{"formula": "Be3ZnTe4", "sg": "P-43m", "case": "substitutional gallium on the beryllium site, substituted fraction x = 1/12", "xc": "PBEsol", "net μ_spin per cell [μB]": 0.926, "maximum atom-resolved spin moment [μB]": 0.203}